Q: What does r2SCAN+rVV10 give for a LaPb3(111) [Pm-3m]/K3Sb(10-10) [P63/mmc] junction, lattice match 2 (remark: this method failed a lab check: work of separation)?
A: The interface separation energy is 0.475 J/m².